First-principles data

HSE06 gives ZrNiGa (P63/mmc) a near-Fermi-level density of states (DOS, window half-width ≈ 0.2 eV) of 0.682 states/eV per atom, an arithmetic mean of the Voigt and Reuss shear moduli of 53.32 GPa, a Young's modulus (Voigt–Reuss–Hill average) of 142.2 GPa, a C$_{11}$ of 231.7 GPa, a C$_{12}$ of 137.4 GPa and a C$_{13}$ of 107.8 GPa.
r²SCAN0 predicts that CuInTe2 (I-42d) has a calculated lowest direct bandgap of 1.845 eV. Experiment gives it a band gap of 0.95 eV (chalcopyrite, 298 K).
r2SCAN gives Zn$_{3}$V$_{2}$O$_{8}$ (C2/m) an orientationally averaged effective hole mass (harmonic average) of 2.245 m0.
LDA gives KUCuSe$_{3}$ (Cmcm) an average volume per atom of 24.1 Å^3/atom.
PBEsol gives NaAlGeSe$_{4}$ (I$\bar{4}$) an orientationally averaged effective hole mass (harmonic average) of 1.245 m0, an arithmetic mean of the Voigt and Reuss shear moduli of 10.14 GPa, a Young's modulus (Voigt–Reuss–Hill average) of 26.20 GPa, a C$_{11}$ of 42.80 GPa and a C$_{12}$ of 10.44 GPa.
r2SCAN gives GdAlH$_{6}$ (R$\bar{3}$m) a net magnetization of 0.88 μ_B/atom.
HSE06+D3(BJ) predicts that ZrSn$_{2}$S$_{6}$ (P$\bar{3}$1c) has a calculated bandgap of 1.42 eV.
PBEsol gives MgAl2Ga (I-4m2) an average volume per atom of 17.4 Å^3/atom.
PET-OMat-S (machine-learned potential) predicts that FePdSb (P4/nmm) has an average volume per atom of 17.2 Å^3/atom.
HISS gives CsGeBiCl$_{6}$ (P312) an electron band mass of 0.82 m0.
DD-r²SCANH predicts that ThTeF$_{2}$ (Pmmn) has a calculated lowest direct bandgap of 2.447 eV.
r²SCAN+D3(BJ)-ATM predicts that Sc$_{3}$Hf$_{2}$N$_{4}$ (R$\bar{3}$m) (uniaxial strain ε = +0.5% along [0001]) has a near-Fermi-level density of states (DOS, window half-width ≈ 0.2 eV) of 0.314 states/eV per atom, a strain energy per atom of 0.324 meV/atom and a uniaxial stress (tension positive) of 1.522 GPa.